1. BP3O6N2 (C2, no. 5): r2SCAN atomic volume 11.5 Å³ per atom
2. Al3Ca3SrSi5 (Pmm2, no. 25): r2SCAN ρ_calc 2.68 g/cm^3, E_hull (compound itself excluded from the hull) 50 meV/atom, E_coh 3.93 eV/atom, DOS at the Fermi level 0.35 per eV per atom